Relaxed structures from a DFT study of Li on Al's site next to Si on Al's site in AlN (P63mc)

They can include metastable forms and reference structures, such as a clean host or a free molecule. Learned potentials proposed many of the starting structures, and made any amorphous part.

A periodic cell (Al148LiN150Si, charge +1), relaxed in r2SCAN:
300
Lattice="15.5355 0 0 -7.7677 13.4541 0 0 0 14.9367" pbc="T T T"
Al -0.001 1.795 0.002
Al 3.104 1.795 0.004
Al 6.212 1.795 0
Al -1.55 4.491 0.013
Al 1.549 4.485 0.008
Al 4.657 4.485 0.001
Al 7.764 4.486 -0.001
Al -3.106 7.177 0.005
Al 3.105 7.175 0.004
Al 6.212 7.176 0.001
Al 9.32 7.178 0
Al -4.662 9.869 -0.001
Al -1.554 9.868 0.004
Al 1.552 9.866 0.002
Al 4.661 9.866 -0.001
Al 7.767 9.867 -0.001
Al -6.215 12.558 0
Al -3.109 12.559 0.001
Al -0.001 12.558 0
Al 6.215 12.555 -0.001
N -0.005 1.793 1.898
N 3.103 1.799 1.906
N 6.213 1.795 1.901
N 9.322 1.795 1.9
N 12.429 1.783 1.886
N -1.556 4.5 1.934
N 1.545 4.496 1.914
N 4.656 4.486 1.901
N 7.765 4.486 1.9
N 10.866 4.491 1.887
N -3.104 7.177 1.909
N 0.001 7.181 1.881
N 3.097 7.173 1.913
N 6.21 7.174 1.903
N 9.322 7.176 1.903
N -4.661 9.869 1.898
N -1.547 9.863 1.914
N 1.549 9.863 1.91
N 4.659 9.864 1.9
N 7.767 9.865 1.899
N -6.215 12.558 1.899
N -3.106 12.558 1.903
N 0 12.559 1.901
N 3.105 12.553 1.9
N 6.214 12.553 1.899
Al 12.422 3.582 2.422
Al 1.55 0.897 2.495
Al 4.658 0.9 2.49
Al 7.765 0.899 2.487
Al 10.873 0.893 2.48
Al 13.985 0.891 2.486
Al -0.004 3.579 2.529
Al 3.101 3.592 2.495
Al 6.21 3.589 2.486
Al 9.317 3.589 2.479
Al -1.542 6.303 2.51
Al 1.535 6.287 2.475
Al 4.657 6.277 2.488
Al 7.766 6.28 2.487
Al 10.877 6.283 2.484
Al -3.112 8.975 2.492
Al 0.002 8.958 2.475
Al 3.109 8.971 2.488
Al 6.215 8.969 2.487
Al 9.321 8.972 2.487
Al -4.663 11.663 2.488
Al -1.553 11.664 2.488
Al 1.551 11.661 2.485
Al 4.662 11.658 2.487
Al 7.769 11.659 2.488
N 12.235 3.473 4.318
N 1.561 0.879 4.392
N 4.661 0.901 4.39
N 7.768 0.897 4.39
N 10.866 0.882 4.385
N 13.985 0.88 4.389
N 0.067 3.525 4.39
N 3.105 3.611 4.395
N 6.212 3.591 4.389
N 9.314 3.59 4.385
N 1.454 6.343 4.423
N 4.639 6.283 4.391
N 7.769 6.281 4.39
N 10.897 6.289 4.39
N -1.467 6.467 4.402
N 0.021 8.893 4.424
N -3.118 8.993 4.39
N 3.11 8.971 4.389
N 6.214 8.967 4.388
N 9.322 8.971 4.388
N 1.545 11.647 4.389
N -4.658 11.662 4.388
N -1.543 11.65 4.39
N 4.66 11.655 4.389
N 7.77 11.653 4.389
Li -1.495 4.561 4.837
Al 12.437 1.725 4.998
Al 0.007 1.787 4.981
Al 3.1 1.799 4.975
Al 6.212 1.796 4.979
Al 9.319 1.792 4.98
Al 1.521 4.473 4.985
Al 4.659 4.489 4.983
Al 7.755 4.492 4.981
Al 10.827 4.524 5.004
Al -3.09 7.208 4.979
Si -0.016 7.194 4.975
Al 3.102 7.192 4.985
Al 6.209 7.177 4.977
Al 9.323 7.185 4.977
Al -4.668 9.878 4.98
Al -1.566 9.865 4.981
Al 1.575 9.866 4.987
Al 4.668 9.865 4.979
Al 7.768 9.863 4.978
Al 3.105 12.539 4.979
Al 6.22 12.543 4.979
Al -6.211 12.552 4.98
Al -3.107 12.558 4.976
Al 0 12.559 4.981
N 0.007 7.189 6.769
N 0.005 1.775 6.886
N 3.107 1.796 6.877
N 6.216 1.796 6.879
N 9.324 1.795 6.879
N 12.429 1.781 6.883
N 1.56 4.491 6.88
N 4.664 4.488 6.88
N 7.767 4.486 6.879
N 10.869 4.49 6.885
N -3.111 7.189 6.876
N 3.104 7.179 6.876
N 6.212 7.175 6.877
N 9.323 7.176 6.877
N -4.663 9.869 6.88
N -1.551 9.866 6.874
N 1.558 9.868 6.878
N 4.661 9.864 6.878
N 7.767 9.863 6.879
N -6.212 12.55 6.881
N -3.105 12.557 6.877
N 0.002 12.558 6.879
N 3.107 12.552 6.877
N 6.214 12.551 6.88
N -1.553 4.478 7.07
Al -1.563 6.321 7.445
Al 1.561 0.886 7.47
Al 4.661 0.898 7.467
Al 7.766 0.898 7.47
Al 10.868 0.886 7.474
Al 13.99 0.886 7.478
Al 0.041 3.554 7.461
Al 3.117 3.587 7.468
Al 6.214 3.588 7.471
Al 9.31 3.586 7.476
Al 12.385 3.557 7.479
Al 1.566 6.275 7.458
Al 4.664 6.279 7.47
Al 7.767 6.281 7.469
Al 10.873 6.288 7.476
Al -3.114 8.983 7.471
Al 0.004 8.994 7.459
Al 3.114 8.972 7.475
Al 6.216 8.969 7.47
Al 9.32 8.972 7.47
Al -4.66 11.662 7.471
Al -1.554 11.667 7.469
Al 1.553 11.664 7.473
Al 4.663 11.657 7.471
Al 7.77 11.656 7.471
N -1.543 6.289 9.347
N 1.557 0.895 9.37
N 4.661 0.897 9.367
N 7.768 0.897 9.369
N 10.874 0.895 9.371
N 13.982 0.894 9.374
N 0.005 3.584 9.368
N 3.107 3.59 9.367
N 6.214 3.589 9.37
N 9.321 3.589 9.371
N 12.425 3.586 9.374
N 1.544 6.286 9.35
N 4.657 6.28 9.368
N 7.768 6.279 9.368
N 10.877 6.28 9.37
N -3.106 8.972 9.366
N 0.001 8.96 9.35
N 3.107 8.97 9.369
N 6.214 8.969 9.369
N 9.322 8.969 9.369
N -4.658 11.66 9.37
N -1.552 11.659 9.367
N 1.552 11.658 9.369
N 4.659 11.658 9.37
N 7.769 11.659 9.37
Al -1.548 4.486 9.946
Al 0.003 1.785 9.961
Al 3.108 1.794 9.959
Al 6.213 1.794 9.96
Al 9.319 1.793 9.962
Al 12.429 1.784 9.966
Al 1.558 4.488 9.955
Al 4.661 4.485 9.961
Al 7.765 4.487 9.961
Al 10.868 4.49 9.966
Al -3.109 7.182 9.956
Al 0.006 7.18 9.969
Al 3.107 7.178 9.957
Al 6.213 7.176 9.96
Al 9.319 7.178 9.961
Al -4.662 9.869 9.961
Al -1.554 9.868 9.957
Al 1.555 9.866 9.958
Al 4.662 9.866 9.962
Al 7.768 9.866 9.96
Al -6.213 12.555 9.96
Al -3.107 12.559 9.96
Al -0.001 12.558 9.961
Al 3.107 12.553 9.962
Al 6.215 12.551 9.961
N -1.553 4.488 11.847
N 0 1.797 11.859
N 3.107 1.796 11.859
N 6.213 1.795 11.859
N 9.32 1.794 11.859
N 12.428 1.796 11.863
N 1.551 4.488 11.853
N 4.658 4.486 11.86
N 7.767 4.486 11.859
N 10.876 4.485 11.863
N -3.103 7.176 11.853
N -0.001 7.176 11.86
N 3.103 7.175 11.856
N 6.212 7.175 11.859
N 9.321 7.176 11.859
N -4.659 9.866 11.86
N -1.552 9.866 11.855
N 1.551 9.864 11.856
N 4.659 9.865 11.861
N 7.767 9.865 11.859
N -6.214 12.558 11.859
N -3.106 12.558 11.859
N 0 12.557 11.86
N 3.106 12.556 11.86
N 6.214 12.556 11.859
Al 1.555 0.897 12.449
Al 4.66 0.898 12.45
Al 7.765 0.897 12.449
Al 10.872 0.895 12.447
Al 13.985 0.894 12.446
Al -0.001 3.59 12.448
Al 3.105 3.588 12.449
Al 6.212 3.588 12.449
Al 9.318 3.587 12.447
Al 12.432 3.59 12.45
Al -1.556 6.277 12.45
Al 4.659 6.279 12.449
Al 7.766 6.279 12.449
Al 10.875 6.283 12.447
Al -3.106 8.971 12.449
Al 3.106 8.968 12.449
Al 6.214 8.969 12.449
Al 9.321 8.97 12.449
Al -4.66 11.661 12.449
Al -1.554 11.661 12.449
Al 1.552 11.66 12.449
Al 4.661 11.659 12.449
Al 7.769 11.659 12.448
Al 1.555 6.277 12.45
Al -0.001 8.973 12.451
N 1.552 0.899 14.348
N 7.766 0.897 14.349
N 10.872 0.895 14.346
N 13.984 0.895 14.344
N 6.211 3.589 14.349
N 9.318 3.588 14.346
N -1.556 6.278 14.349
N 1.552 6.278 14.349
N 7.767 6.28 14.349
N 10.876 6.283 14.347
N -0.001 8.972 14.349
N 6.213 8.969 14.349
N 9.321 8.97 14.348
N -4.661 11.662 14.348
N 1.552 11.658 14.35
N 4.66 11.659 14.348
N 7.768 11.66 14.347
N 4.658 0.899 14.35
N -0.004 3.592 14.352
N 3.101 3.59 14.351
N 12.432 3.591 14.356
N 4.657 6.28 14.351
N -3.105 8.969 14.351
N 3.104 8.968 14.352
N -1.555 11.659 14.351
Al 9.319 1.794 14.934
Al 12.429 1.786 14.922
Al 10.869 4.489 14.923
Al -0.002 7.177 14.924
Al 3.107 12.555 14.935

A periodic cell (Al148LiN150Si, net moment 1 μB), relaxed in r2SCAN:
300
Lattice="15.5355 0 0 -7.7677 13.4541 0 0 0 14.9367" pbc="T T T"
Al 0.006 1.797 0.001
Al 3.102 1.795 0.001
Al 1.551 4.485 0
Al 4.661 4.484 0
Al -3.103 7.18 0.002
Al 0.002 7.177 -0.001
Al 3.104 7.167 0.001
Al 6.208 7.18 0
Al 4.649 9.847 0.009
Al -4.658 9.865 0
Al -1.552 9.862 0.004
Al 1.57 9.861 0.006
Al 7.767 9.864 0.002
Al 0 12.587 0.001
Al 6.212 12.572 0.001
N 3.113 12.543 1.79
N 0.002 1.795 1.902
N 3.098 1.796 1.903
N 6.194 1.799 1.904
N 12.439 1.793 1.895
N -1.553 4.485 1.9
N 1.551 4.486 1.901
N 4.654 4.488 1.902
N 7.753 4.499 1.904
N 10.885 4.498 1.905
N -3.102 7.18 1.904
N 0.001 7.177 1.9
N 3.104 7.176 1.902
N 6.206 7.183 1.902
N 9.32 7.178 1.901
N -4.66 9.866 1.901
N -1.552 9.861 1.904
N 1.557 9.865 1.899
N 4.657 9.862 1.902
N 7.765 9.867 1.902
N 0 12.543 1.901
N -6.217 12.557 1.899
N -3.106 12.556 1.899
N 6.21 12.556 1.897
N 9.314 1.797 2.1
Al 1.552 0.897 2.491
Al 4.65 0.898 2.486
Al 7.721 0.881 2.47
Al 10.908 0.889 2.458
Al 13.99 0.9 2.489
Al -0.001 3.589 2.49
Al 3.104 3.589 2.49
Al 6.209 3.591 2.486
Al 9.317 3.638 2.468
Al 12.428 3.592 2.485
Al -1.553 6.279 2.489
Al 1.551 6.277 2.492
Al 4.658 6.278 2.491
Al 7.762 6.287 2.486
Al 10.879 6.287 2.488
Al -3.108 8.97 2.493
Al -0.002 8.966 2.491
Al 3.106 8.962 2.496
Al 6.216 8.967 2.494
Al 9.322 8.969 2.489
Al 4.675 11.646 2.479
Al -4.661 11.66 2.487
Al -1.559 11.653 2.487
Al 1.542 11.652 2.476
Al 7.77 11.659 2.489
N 1.551 0.896 4.392
N 4.655 0.896 4.389
N 7.759 0.892 4.383
N 10.88 0.881 4.364
N 13.983 0.896 4.386
N -0.001 3.587 4.391
N 3.104 3.588 4.391
N 6.21 3.59 4.39
N 9.321 3.595 4.384
N 12.429 3.585 4.387
N -1.553 6.279 4.39
N 1.552 6.279 4.392
N 4.658 6.281 4.392
N 7.765 6.284 4.389
N 10.875 6.283 4.39
N -3.107 8.971 4.393
N 0.002 8.971 4.39
N 3.106 8.969 4.391
N 6.212 8.973 4.392
N 9.32 8.972 4.39
N -4.662 11.661 4.389
N -1.553 11.658 4.388
N 1.564 11.664 4.371
N 4.651 11.664 4.372
N 7.764 11.661 4.389
Al 0 1.794 4.981
Al 3.105 1.794 4.98
Al 6.207 1.797 4.975
Al 9.318 1.794 4.952
Al 12.431 1.794 4.972
Al -1.554 4.485 4.979
Al 1.552 4.484 4.981
Al 4.658 4.485 4.979
Al 7.762 4.488 4.975
Al 10.877 4.488 4.975
Al -3.107 7.177 4.98
Al -0.001 7.175 4.982
Al 3.106 7.174 4.983
Al 6.212 7.177 4.981
Al 9.32 7.177 4.979
Al -4.662 9.867 4.98
Al -1.555 9.866 4.981
Al 1.554 9.866 4.977
Al 4.659 9.866 4.979
Al 7.768 9.867 4.982
Al -6.215 12.557 4.981
Al -3.108 12.557 4.979
Al 0 12.555 4.972
Al 3.106 12.554 4.988
Al 6.213 12.558 4.976
N -0.003 1.792 6.881
N 3.106 1.793 6.88
N 6.215 1.792 6.876
N 9.323 1.792 6.858
N 12.425 1.791 6.871
N -1.555 4.484 6.879
N 1.552 4.485 6.881
N 4.659 4.485 6.879
N 7.768 4.484 6.875
N 10.874 4.484 6.875
N -3.107 7.176 6.88
N -0.001 7.177 6.881
N 3.106 7.177 6.882
N 6.213 7.177 6.881
N 9.32 7.176 6.879
N -4.661 9.867 6.881
N -1.553 9.867 6.881
N 1.554 9.869 6.876
N 4.659 9.869 6.877
N 7.767 9.867 6.882
N -6.216 12.556 6.881
N -3.107 12.556 6.879
N 0.002 12.557 6.872
N 3.107 12.558 6.88
N 6.211 12.556 6.876
Al 1.553 0.897 7.47
Al 4.661 0.897 7.469
Al 7.772 0.899 7.466
Al 10.87 0.902 7.469
Al 13.978 0.896 7.47
Al -0.002 3.588 7.47
Al 3.107 3.587 7.47
Al 6.214 3.587 7.467
Al 9.32 3.583 7.465
Al 12.426 3.587 7.467
Al -1.555 6.278 7.47
Al 1.552 6.278 7.471
Al 4.661 6.278 7.471
Al 7.768 6.277 7.469
Al 10.873 6.278 7.468
Al -3.108 8.969 7.47
Al 0 8.97 7.471
Al 3.106 8.971 7.471
Al 6.214 8.969 7.471
Al 9.321 8.968 7.471
Al -4.66 11.66 7.471
Al -1.553 11.662 7.469
Al 1.55 11.66 7.47
Al 4.662 11.66 7.472
Al 7.767 11.661 7.471
N 1.553 0.896 9.37
N 4.662 0.896 9.368
N 7.773 0.897 9.368
N 10.872 0.899 9.366
N 13.978 0.895 9.372
N -0.002 3.587 9.369
N 3.107 3.587 9.369
N 6.215 3.587 9.364
N 9.321 3.581 9.365
N 12.427 3.584 9.367
N -1.554 6.278 9.37
N 1.553 6.278 9.37
N 4.66 6.278 9.369
N 7.768 6.277 9.368
N 10.874 6.277 9.367
N -3.107 8.97 9.369
N 0.002 8.97 9.372
N 3.106 8.971 9.373
N 6.212 8.97 9.372
N 9.321 8.969 9.371
N -4.66 11.661 9.372
N -1.551 11.662 9.369
N 1.552 11.659 9.366
N 4.662 11.659 9.369
N 7.765 11.661 9.373
Al 3.106 12.56 9.946
Al -0.001 1.794 9.959
Al 3.109 1.793 9.96
Al 6.217 1.794 9.961
Al 9.321 1.795 9.984
Al 12.423 1.793 9.966
Al -1.557 4.483 9.96
Al 1.553 4.483 9.959
Al 4.662 4.482 9.96
Al 7.77 4.481 9.962
Al 10.871 4.482 9.961
Al -3.109 7.174 9.96
Al -0.001 7.175 9.96
Al 3.107 7.173 9.958
Al 6.215 7.172 9.96
Al 9.321 7.172 9.962
Al -4.66 9.866 9.961
Al -1.554 9.868 9.96
Al 1.553 9.869 9.962
Al 4.661 9.866 9.961
Al 7.768 9.865 9.96
Al -6.213 12.557 9.961
Al -3.105 12.559 9.963
Al 0.001 12.561 9.965
Al 6.212 12.557 9.964
N 3.109 12.551 11.837
N -0.001 1.792 11.857
N 3.106 1.793 11.858
N 6.214 1.796 11.853
N 9.33 1.787 11.887
N 12.424 1.789 11.866
N -1.555 4.483 11.86
N 1.552 4.484 11.858
N 4.659 4.485 11.858
N 7.765 4.484 11.855
N 10.878 4.485 11.853
N -3.106 7.176 11.857
N 0 7.178 11.861
N 3.106 7.176 11.858
N 6.213 7.177 11.859
N 9.321 7.174 11.861
N -4.66 9.866 11.86
N -1.552 9.866 11.858
N 1.556 9.873 11.87
N 4.66 9.871 11.868
N 7.767 9.866 11.86
N -6.216 12.556 11.862
N -3.102 12.557 11.864
N 0.011 12.551 11.864
N 6.206 12.553 11.873
Al 1.555 0.898 12.449
Al -0.002 3.587 12.448
Al 3.108 3.587 12.449
Al -1.556 6.278 12.448
Al 1.552 6.277 12.447
Al 4.661 6.276 12.448
Al -3.106 8.968 12.448
Al -0.002 8.971 12.447
Al 3.107 8.964 12.447
Al 6.216 8.968 12.447
Al 9.323 8.966 12.45
Al 1.567 11.671 12.432
Al 4.646 11.665 12.435
Al 7.767 11.658 12.449
Al 4.665 0.901 12.456
Al 7.764 0.9 12.493
Al 10.876 0.878 12.473
Al 13.981 0.901 12.453
Al 6.217 3.586 12.453
Al 9.322 3.59 12.493
Al 12.421 3.586 12.45
Al 7.768 6.273 12.455
Al 10.875 6.274 12.455
Al -4.657 11.66 12.45
Al -1.546 11.661 12.455
N 7.666 0.841 14.339
N 1.55 0.896 14.348
N -0.001 3.589 14.348
N 3.101 3.591 14.349
N 9.326 3.702 14.343
N -1.55 6.279 14.349
N 1.552 6.279 14.347
N 4.656 6.282 14.349
N -3.102 8.972 14.349
N 0.014 8.983 14.35
N 3.106 8.963 14.348
N 6.204 8.985 14.349
N 9.32 8.973 14.35
N -4.66 11.659 14.35
N 7.75 11.659 14.35
N 10.99 0.719 14.356
N 4.638 0.9 14.351
N 14.001 0.897 14.35
N 6.206 3.594 14.35
N 12.423 3.57 14.35
N 7.752 6.3 14.352
N 10.891 6.298 14.352
N -1.538 11.639 14.353
N 1.658 11.705 14.379
N 4.582 11.676 14.383
Li 9.32 1.783 14.743
Al 6.219 1.79 14.93
Al 12.427 1.772 14.931
Al -1.56 4.479 14.934
Al 7.777 4.482 14.93
Al 10.863 4.487 14.933
Al 9.322 7.17 14.933
Al -6.216 12.558 14.934
Al -3.097 12.561 14.931
Si 3.125 12.564 14.929

A periodic cell (Al148LiN150Si, charge -1), relaxed in r2SCAN:
300
Lattice="15.5355 0 0 -7.7677 13.4541 0 0 0 14.9367" pbc="T T T"
Al 0.002 1.797 0.004
Al 3.104 1.795 0.003
Li 9.299 1.798 0.016
Al 12.413 1.77 0.002
Al -1.567 4.476 -0.001
Al 1.55 4.485 0.002
Al 4.666 4.481 0
Al -3.106 7.178 0.005
Al 0.001 7.178 0.001
Al 3.105 7.168 0.003
Al 6.21 7.178 0.003
Al -4.658 9.865 0.001
Al -1.551 9.866 0.007
Al 1.569 9.868 0.008
Al 4.648 9.85 0.012
Al 7.767 9.864 0.004
Al -6.216 12.559 -0.001
Al 0.002 12.607 0.002
Al 6.208 12.574 0.003
N 3.115 12.545 1.791
N 0.001 1.794 1.904
N 3.1 1.795 1.905
N 6.202 1.796 1.905
N 12.435 1.79 1.901
N -1.554 4.484 1.901
N 1.551 4.486 1.903
N 4.655 4.487 1.903
N 7.759 4.493 1.905
N 10.881 4.493 1.906
N -3.104 7.18 1.906
N 0.001 7.177 1.902
N 3.104 7.176 1.903
N 6.208 7.181 1.904
N 9.321 7.178 1.901
N -4.66 9.867 1.903
N -1.553 9.863 1.906
N 1.557 9.867 1.9
N 4.658 9.863 1.904
N 7.766 9.867 1.903
N 0.001 12.548 1.902
N -6.217 12.557 1.901
N -3.106 12.556 1.899
N 6.212 12.556 1.898
N 9.321 1.792 2.054
Al 1.553 0.898 2.492
Al 4.664 0.901 2.485
Al 7.783 0.914 2.472
Al 10.853 0.924 2.465
Al 13.98 0.902 2.49
Al -0.003 3.588 2.49
Al 3.107 3.588 2.49
Al 6.22 3.585 2.483
Al 9.319 3.568 2.468
Al 12.418 3.586 2.483
Al -1.556 6.277 2.489
Al 1.551 6.277 2.492
Al 4.661 6.276 2.491
Al 7.767 6.273 2.485
Al 10.874 6.274 2.486
Al -3.107 8.969 2.493
Al -0.002 8.97 2.491
Al 3.106 8.964 2.496
Al 6.216 8.966 2.494
Al 9.322 8.967 2.489
Al -4.658 11.662 2.487
Al -1.551 11.663 2.486
Al 1.543 11.664 2.474
Al 4.667 11.655 2.479
Al 7.769 11.66 2.49
N 1.551 0.895 4.393
N 4.652 0.895 4.39
N 7.743 0.883 4.398
N 10.9 0.87 4.384
N 13.988 0.895 4.389
N 0 3.588 4.392
N 3.104 3.589 4.392
N 6.21 3.589 4.39
N 9.321 3.614 4.399
N 12.429 3.585 4.389
N -1.552 6.279 4.391
N 1.552 6.279 4.393
N 4.658 6.281 4.392
N 7.764 6.287 4.39
N 10.877 6.286 4.391
N -3.107 8.971 4.394
N 0.002 8.971 4.391
N 3.107 8.968 4.392
N 6.212 8.973 4.393
N 9.32 8.973 4.391
N -4.663 11.66 4.39
N -1.555 11.655 4.389
N 1.566 11.664 4.372
N 4.655 11.66 4.374
N 7.765 11.66 4.39
Al 9.32 1.793 4.905
Al 0 1.794 4.981
Al 3.106 1.793 4.978
Al 6.211 1.792 4.973
Al 12.428 1.789 4.973
Al -1.557 4.483 4.978
Al 1.552 4.484 4.981
Al 4.662 4.483 4.977
Al 7.769 4.487 4.972
Al 10.871 4.487 4.973
Al -3.108 7.176 4.979
Al -0.001 7.176 4.981
Al 3.106 7.174 4.983
Al 6.214 7.176 4.98
Al 9.321 7.175 4.976
Al -4.661 9.867 4.98
Al -1.554 9.867 4.98
Al 1.555 9.87 4.976
Al 4.659 9.867 4.978
Al 7.768 9.866 4.981
Al -6.214 12.557 4.98
Al -3.106 12.558 4.976
Al -0.002 12.56 4.971
Al 3.11 12.558 4.989
Al 6.212 12.559 4.975
N 9.323 1.792 6.841
N -0.001 1.793 6.882
N 3.104 1.794 6.88
N 6.209 1.795 6.877
N 12.431 1.793 6.875
N -1.553 4.486 6.879
N 1.552 4.485 6.881
N 4.656 4.487 6.877
N 7.763 4.488 6.876
N 10.879 4.488 6.877
N -3.106 7.177 6.88
N 0 7.177 6.882
N 3.105 7.177 6.883
N 6.212 7.178 6.88
N 9.321 7.178 6.878
N -4.661 9.867 6.881
N -1.553 9.866 6.881
N 1.554 9.866 6.876
N 4.66 9.868 6.878
N 7.767 9.867 6.883
N -6.216 12.556 6.882
N -3.108 12.556 6.878
N 0.002 12.55 6.873
N 3.108 12.551 6.883
N 6.212 12.555 6.877
Al 7.775 0.901 7.448
Al 9.32 3.58 7.448
Al 1.553 0.897 7.471
Al 4.662 0.898 7.467
Al 10.867 0.904 7.453
Al 13.978 0.897 7.47
Al -0.002 3.588 7.47
Al 3.107 3.587 7.469
Al 6.214 3.588 7.463
Al 12.426 3.587 7.466
Al -1.555 6.278 7.47
Al 1.552 6.278 7.472
Al 4.661 6.277 7.47
Al 7.768 6.277 7.467
Al 10.874 6.277 7.467
Al -3.107 8.969 7.47
Al 0 8.971 7.47
Al 3.106 8.971 7.471
Al 6.213 8.969 7.471
Al 9.321 8.968 7.471
Al -4.659 11.661 7.472
Al -1.552 11.662 7.468
Al 1.551 11.66 7.468
Al 4.661 11.66 7.472
Al 7.766 11.661 7.472
N 1.552 0.897 9.371
N 4.659 0.895 9.365
N 7.771 0.897 9.353
N 10.872 0.899 9.354
N 13.979 0.894 9.372
N -0.002 3.587 9.37
N 3.105 3.588 9.369
N 6.211 3.589 9.358
N 9.32 3.584 9.351
N 12.429 3.585 9.364
N -1.554 6.278 9.37
N 1.552 6.279 9.372
N 4.659 6.279 9.369
N 7.767 6.281 9.365
N 10.874 6.28 9.365
N -3.107 8.97 9.37
N 0.002 8.97 9.372
N 3.106 8.971 9.374
N 6.212 8.97 9.373
N 9.321 8.97 9.371
N -4.661 11.661 9.373
N -1.553 11.662 9.368
N 1.552 11.657 9.363
N 4.663 11.659 9.37
N 7.765 11.661 9.375
Al 3.104 12.564 9.942
Al -0.003 1.793 9.961
Al 3.11 1.793 9.961
Al 6.219 1.795 9.954
Al 9.32 1.796 9.97
Al 12.419 1.793 9.962
Al -1.559 4.482 9.961
Al 1.553 4.483 9.961
Al 4.664 4.482 9.96
Al 7.77 4.48 9.955
Al 10.869 4.48 9.955
Al -3.111 7.174 9.961
Al -0.002 7.176 9.961
Al 3.107 7.174 9.96
Al 6.216 7.172 9.961
Al 9.321 7.171 9.962
Al -4.66 9.866 9.962
Al -1.554 9.87 9.961
Al 1.552 9.871 9.963
Al 4.66 9.868 9.963
Al 7.768 9.865 9.962
Al -6.214 12.558 9.963
Al -3.104 12.56 9.964
Al 0.002 12.564 9.959
Al 6.211 12.558 9.966
N 6.211 1.799 11.84
N 7.761 4.485 11.841
N 10.88 4.486 11.841
N 3.107 12.553 11.83
N -0.003 1.792 11.859
N 3.105 1.794 11.858
N 9.328 1.789 11.862
N 12.421 1.79 11.861
N -1.556 4.483 11.861
N 1.551 4.484 11.86
N 4.657 4.486 11.857
N -3.107 7.177 11.858
N -0.001 7.178 11.862
N 3.106 7.177 11.86
N 6.212 7.178 11.86
N 9.321 7.174 11.861
N -4.661 9.867 11.861
N -1.553 9.867 11.859
N 1.556 9.873 11.871
N 4.659 9.872 11.869
N 7.767 9.866 11.862
N 0.011 12.55 11.853
N -6.216 12.556 11.864
N -3.102 12.558 11.864
N 6.205 12.554 11.874
Al 12.415 3.585 12.45
Al 1.552 6.277 12.449
Al 4.662 6.275 12.45
Al -0.002 8.974 12.449
Al 3.106 8.967 12.45
Al 1.566 11.678 12.432
Al 4.64 11.67 12.439
Al 1.554 0.899 12.452
Al 4.671 0.904 12.457
Al 7.768 0.906 12.493
Al 10.863 0.885 12.478
Al 13.974 0.903 12.457
Al -0.004 3.587 12.45
Al 3.109 3.587 12.451
Al 6.221 3.584 12.45
Al 9.32 3.586 12.493
Al -1.558 6.277 12.45
Al 7.768 6.266 12.457
Al 10.873 6.267 12.457
Al -3.106 8.969 12.451
Al 6.215 8.968 12.45
Al 9.323 8.964 12.452
Al -4.656 11.662 12.452
Al -1.542 11.667 12.457
Al 7.765 11.659 12.451
N 10.997 0.714 14.342
N 7.661 0.841 14.315
N -0.002 3.59 14.35
N 6.206 3.594 14.346
N 12.422 3.57 14.348
N 9.324 3.707 14.317
N 1.551 6.28 14.349
N 4.655 6.282 14.35
N 1.549 0.897 14.35
N 4.636 0.902 14.352
N 13.999 0.899 14.352
N 3.101 3.592 14.35
N -1.55 6.279 14.351
N 7.75 6.301 14.352
N 10.892 6.298 14.352
N -3.101 8.972 14.351
N 0.014 8.983 14.351
N 3.105 8.964 14.35
N 6.203 8.985 14.351
N 9.32 8.973 14.351
N -1.537 11.639 14.354
N -4.66 11.66 14.351
N 1.658 11.706 14.377
N 4.583 11.674 14.384
N 7.75 11.659 14.352
Al 6.235 1.785 14.93
Al 7.791 4.471 14.929
Al 10.846 4.475 14.933
Al 9.321 7.165 14.933
Al -3.092 12.564 14.931
Si 3.123 12.574 14.933
